{"formula": "MgRh6As4", "sg": "P-6m2", "xc": "the RPA on formation and cohesion (on PBEsol's orbitals)", "RPA cohesive energy [eV/atom]": 4.66}
{"formula": "Pd2AgSn", "sg": "No. 225", "xc": "the RPA on formation and cohesion (on PBEsol's orbitals)", "RPA cohesive energy [eV/atom]": 3.67}
{"formula": "Ca3Al2N4", "sg": "No. 15", "xc": "the RPA on formation and cohesion (on PBEsol's orbitals)", "RPA cohesive energy [eV/atom]": 4.58, "RPA energy of formation ΔE_f [eV/atom]": -1.22}
{"formula": "Sc2AgAl3", "sg": "No. 187", "xc": "the RPA on formation and cohesion (on PBEsol's orbitals)", "RPA cohesive energy [eV/atom]": 3.69, "RPA energy of formation ΔE_f [eV/atom]": -0.43}
{"formula": "Pd2CuSn", "sg": "No. 123", "xc": "the RPA on formation and cohesion (on PBEsol's orbitals)", "RPA cohesive energy [eV/atom]": 3.78}
{"formula": "gamma-Cu3Sn", "sg": "No. 225", "xc": "the RPA on formation and cohesion (on PBEsol's orbitals)", "RPA cohesive energy [eV/atom]": 3.21}
{"formula": "CaYCu4", "sg": "Imm2", "xc": "the RPA on formation and cohesion (on PBEsol's orbitals)", "RPA cohesive energy [eV/atom]": 3.24, "RPA energy of formation ΔE_f [eV/atom]": -0.17}
{"formula": "Ti5As6", "sg": "P-31m", "xc": "the RPA on formation and cohesion (on PBEsol's orbitals)", "RPA cohesive energy [eV/atom]": 4.35}